the reaction Si2H6* → SiH3SiH2* + H* on Mo(110) precovered with 2.7 N(CH3)2 per nm², 1.12 nm² cell by harmonic transition-state theory on r²SCAN+rVV10//rev-vdW-DF2 (remark: the same calculation in rev-vdW-DF2 missed its lab check on clean surfaces' barriers; the layer rearranges into a higher form than its reference, and a lower one may exist; an adsorbate has partly split; an adsorbed state may be short-lived; no saddle was found on the path; may be too fast, as any rise to the separated fragments isn't counted; a reactant or product has no intact minimum; further bonds break past the saddle) -> log10 of the backward rate constant in site⁻¹ s⁻¹ at 300 °C and unit coverages -21.6